H_i near the a-HfO2/1L-MoS2 interface, 0.3 Å into the monolayer MoS2 from interface 1, bonded to 1 O at charge +1, bonded to 1 Hf at charge -1 by TASK (remark: one site in one model; shallow levels aren't counted) => stable net charge for a Fermi energy anywhere between the band edges of the MoS2 monolayer 1 e
O dangling bond (backed by one Al) with F in place of the O near the interface of amorphous Al2O3 on monolayer MoS2, at a depth of 0.3 Å in amorphous Al2O3 from interface 2 by r²SCAN+rVV10 (remark: one site in one model; shallow levels aren't counted) => stable net charge for a Fermi energy anywhere between the band edges of the MoS2 monolayer 0.00 e